First-principles data

PBEsol run on AlIn7P3As2Sb3 in Pm finished: ΔH_mix relative to In8P3As2Sb3 (Pm) and Al8P3As2Sb3 (Pm) = -0.355 meV atom⁻¹
WC run on Cu2InAlO4 in P-1, Ge at the Al position (Ge_{Al}), 1 in 4 (remark: doubtful: it includes the strain energy of another functional's geometry) finished: ΔE_sub = 4.66 eV